First-principles data

Crystal & Space group & System & Theory & Result \\
\hline
As4 Ga3 In1 & I$\bar{4}$2m & H at an interstitial site & r²SCAN+rVV10, against HSE06's band edges & defect's donor level, below the conduction-band bottom 0.31 eV; defect's acceptor level, above the valence-band top 0.76 eV; defect's deepest level, from the nearer band edge 0.31 eV; formation energy of interstitial H⁺ at the valence-band top 1.42 eV \\
Hg1 S4 Zn3 & Pmn2$_1$ & substitutional P impurity at the S site & r²SCAN, against HSE06's band edges & defect's donor level, below the conduction-band bottom 1.96 eV; defect's deepest level, from the nearer band edge 0.66 eV; defect's acceptor level, above the valence-band top 0.66 eV; defect's classical barrier to capture 2.84 eV; peak energy of the acceptor's emission 1.54 eV \\
Cu3 I4 Li1 & Pnma & H at an interstitial site & r²SCAN, against HSE06's band edges & defect's donor level, below the conduction-band bottom 2.85 eV; defect's acceptor level, above the valence-band top 1.16 eV; defect's deepest level, from the nearer band edge 1.16 eV; formation energy of interstitial H⁺ at the valence-band top 1.38 eV \\
Lu2 O7 Si2 & P2$_1$/c & substitutional F impurity at the O site & r²SCAN, against HSE06's band edges & defect's donor level, below the conduction-band bottom 1.78 eV; defect's acceptor level, above the valence-band top 4.91 eV; depth of F's deepest level 1.78 eV \\
Ca1 Ga1 O6 Sc1 Si1 & P2$_1$/c & substitutional vanadium impurity at the Sc site & r²SCAN, against HSE06's band edges & defect's donor level, below the conduction-band bottom 3.49 eV; defect's acceptor level, above the valence-band top 4.71 eV; defect's deepest level, from the nearer band edge 2.84 eV \\
Mg1 N2 W1 & P6$_3$/mmc & H at an interstitial site & r²SCAN, against HSE06's band edges & defect's donor level, below the conduction-band bottom 0.51 eV; defect's deepest level, from the nearer band edge 0.51 eV; formation energy of interstitial H⁺ at the valence-band top 2.75 eV \\
K1 O7 Si2 Ta1 & P4bm & H at an interstitial site & r²SCAN, against HSE06's band edges & defect's donor level, below the conduction-band bottom 1.48 eV; defect's deepest level, from the nearer band edge 1.48 eV; formation energy of interstitial H⁺ at the valence-band top, from H2 gas -2.73 eV \\
Mg1 O2 Zn1 & P4/mmm & substitutional Cu impurity at the Mg site & r²SCAN, against HSE06's band edges & defect's donor level, below the conduction-band bottom 2.53 eV; defect's acceptor level, above the valence-band top 2.64 eV; depth of Cu's deepest level 0.97 eV \\